Calculated properties

At the HSE06 hybrid DFT level, a neutral Mg vacancy (V_Mg) (site 2 of 2) in monoclinic Mg3GeSi4N8 (space group C2) (32-atom cell) shows a mean outward shift of the defect site's first shell of neighbours of 0.057 Å and a largest shift of a host atom of 0.880 Å.
According to r²SCAN+D3(BJ), a neutral Te vacancy (V_Te) (2-fold site) in monoclinic TaPtTe5 (space group P2_1/m) (28-atom cell) has a mean outward shift of the defect site's first shell of neighbours of 0.178 Å and a largest shift of a host atom of 0.190 Å.
According to r2SCAN meta-GGA, a neutral Pd vacancy (next to 2 Nb, 8 Pd and 2 Zn) in NbPd6Zn (space group P4/mmm) (32-atom cell) has a mean outward shift of the defect site's first shell of neighbours of -0.049 Å and a largest shift of a host atom of 0.102 Å.
At the r2SCAN meta-GGA level, a neutral La-on-Mg antisite (next to 4 La, 4 Mg and 6 Zn) in Mg3La2Zn3 (space group R3m) (32-atom cell) shows a mean outward shift of the defect site's first shell of neighbours of 0.035 Å and a largest shift of a host atom of 0.150 Å.
According to HSE06 hybrid DFT, neutral Br on the Na site (Br_Na) (site 1 of 2) in rhombohedral Na2CdSnBr6 (space group R3) (30-atom cell) has a mean outward shift of the defect site's first shell of neighbours of 0.113 Å and a largest shift of a host atom of 0.819 Å.
At the r2SCAN meta-GGA level, a neutral Zn vacancy (V_Zn) (site 3 of 4) in rhombohedral Mg3Zn4Se7 (space group R3m) (42-atom cell) shows a mean outward shift of the defect site's first shell of neighbours of -0.061 Å and a largest shift of a host atom of 0.106 Å.
At the DFT (PBEsol) level, neutral C on the Al site (C_Al) in hexagonal Cr4InAlC2 (space group P-6m2) (32-atom cell) shows a mean outward shift of the defect site's first shell of neighbours of -0.021 Å and a largest shift of a host atom of 0.120 Å.
According to r2SCAN meta-GGA, a neutral Ru vacancy in BaRuIrGe2 (space group I-4m2) (25-atom cell) has a mean outward shift of the defect site's first shell of neighbours of -0.167 Å and a largest shift of a host atom of 0.213 Å.
According to r2SCAN meta-GGA, a neutral Al vacancy (next to 6 Al, 4 Co, 2 Ni and 2 Ru) in Ru2Co3NiAl6 (space group Pmmm) (24-atom cell) has a mean outward shift of the defect site's first shell of neighbours of -0.024 Å and a largest shift of a host atom of 0.091 Å.
According to r2SCAN meta-GGA, a neutral Sr vacancy (V_Sr) (next to 4 Sn and 12 Zn) in tetragonal Sr2Zn5Sn3 (space group P4mm) (30-atom cell) has a mean outward shift of the defect site's first shell of neighbours of -0.018 Å and a largest shift of a host atom of 0.164 Å.
According to r2SCAN meta-GGA, a neutral O vacancy (V_O) (site 1 of 6) in orthorhombic Hf2SnGeO8 (space group Pmmm) (24-atom cell) has a mean outward shift of the defect site's first shell of neighbours of -0.141 Å and a largest shift of a host atom of 0.717 Å.
At the HSE06 hybrid DFT level, a neutral O vacancy (V_O) (site 2 of 3) in orthorhombic HfTiSi2O8 (space group C222) (48-atom cell) shows a mean outward shift of the defect site's first shell of neighbours of -0.076 Å and a largest shift of a host atom of 0.127 Å.